DFT results

DFT-r2SCAN run on Zr5S2 (space group C2/c) finished: reflectance (450 nm) = 54 %, reflectance (550 nm) = 56 %, reflectance (633 nm) = 57 %, reflectance (650 nm) = 57 %
r2SCAN+rVV10 run on RbCuHfTeS2 (space group Cmcm) finished: states at Fermi level with spin-orbit coupling = 0.03 per eV per atom
r2SCAN+rVV10 run on C10H10AgClN4O4S (space group P21212) finished: hole density of states mass = 15 m_e, effective density of valence states at 300 K = 1.4e+21 per cm³, distance to the next valence band = 0.00 eV
DFT-r2SCAN run on AgScSnSeS2 (space group Cmcm) finished: electron density of states mass = 1.9 m_e, effective density of conduction states at 300 K = 6.7e+19 per cm³, distance to the next conduction band = 0.00 eV, hole mass = 0.95 m_e, hole density of states mass = 1.5 m_e, effective density of valence states at 300 K = 4.4e+19 per cm³
DFT-r2SCAN run on Pd2Se3 (space group R-3c) finished: unscreened plasma energy of free electrons = 3.66 eV, least unscreened plasma energy over polarisations = 3.59 eV, lowest plasmon = 19.42 eV, plasmonic quality −ε1/ε2 at 633 nm = 0.07, sunlight absorbed by an opaque piece = 37 %, daylight through a 10 nm film = 21 %
r2SCAN+U run on Bi2CuPtO6 (space group P21/c) finished: mean spins with what they induce (Cu) = 1 μB
r2SCAN+rVV10 run on C13H14F3NO3 (space group P21) finished: electrons per atom (filled shells, N 2p) = 3.8, band centre from the valence band top (filled shells, N 2p) = -5.94 eV, electrons per atom (filled shells, F 2p) = 5.1, band centre from the valence band top (filled shells, F 2p) = -6.51 eV
r2SCAN+rVV10 run on CsTmCoS3 (space group Cmcm) finished: mean Bader charge (Cs) = 0.82 e, mean Bader charge (Tm) = 1.95 e, mean Bader charge (Co) = 0.83 e, mean Bader charge (S) = -1.20 e